{"compound": "(100) GaAl3 surface", "space_group": "P2_1/m", "system": "film thickness 13.3 Å", "method": "DFT-PBEsol", "density of states within about 0.2 eV of the Fermi level [states/eV per atom]": 0.415}
{"compound": "GeC3O8", "space_group": "C2", "system": "N substituting for O (site 4 of 4), 6.25% N", "method": "PBE+D3(BJ)", "net spin moment of the cell [μB]": 1, "largest spin moment on one atom [μB]": 0.859}
{"compound": "In5GaTe4Se2", "system": "sheet", "method": "HSE06@PBE", "theoretical band gap [eV]": 2.23}
{"compound": "Sc5In2N7", "space_group": "C2/m", "system": "neutral Sc vacancy (site 2 of 3), 42-atom cell, from the pure elements", "method": "SevenNet-0 (machine-learned potential)", "formation energy [eV]": 6.26}
{"compound": "WRuSi", "space_group": "P31m", "system": "substitutional aluminum on the silicon site (3-fold site), on 1 of 9 sublattice sites", "method": "DFT-r2SCAN", "substitution energy [eV]": 0.95}
{"compound": "Ge5SSeTe3", "space_group": "Cm", "method": "DFT-PBE", "shortest distance between two atoms [Å]": 2.493}
{"compound": "InGa3Se3S", "space_group": "P3m1", "system": "(0001) biaxial strain ε_∥ = +2%, ordered-cell indexing", "method": "PBE+D3(BJ)", "lattice constant a [Å]": 3.863, "lattice constant c [Å]": 15.79}
{"compound": "ZrTiPt2Si4", "space_group": "Pm", "system": "Au substituting for Pt (site 1 of 2), 12.5% Au", "method": "DFT-PBE", "density of states within about 0.4 eV of the Fermi level [states/eV per atom]": 0.443}
{"compound": "cochromite (cobalt chromite)", "method": "revTPSS", "largest spin moment on one atom [μB]": 2.769}
{"compound": "CaC2-I", "space_group": "I4/mmm", "system": "(110) surface, 16.2 Å film", "method": "DFT-PBEsol", "ionization potential [eV]": 4.92}
{"compound": "Mg2Sn2As3", "space_group": "R3m", "method": "DFT (LDA)", "remark": "doubtful: it includes the strain energy of another functional's geometry", "formation energy [eV/atom]": -0.22}
{"compound": "(10-10) PbSnS2 surface", "space_group": "R-3m", "system": "film thickness 8.3 Å", "method": "DFT-PBEsol", "ionization potential [eV]": 4.57}